Calculations on monoclinic Hf₂Te₈TiZr [C2/m, monoclinic] with HSE03 yield a density of states within about 0.4 eV of the Fermi energy of 0.242 states/eV per atom. With SCAN+rVV10, we obtain for a triclinic CdCsLiO₂(010) slab [P1̄, triclinic] (film 16.9 angstroms in thickness) an IP of 3.87 eV.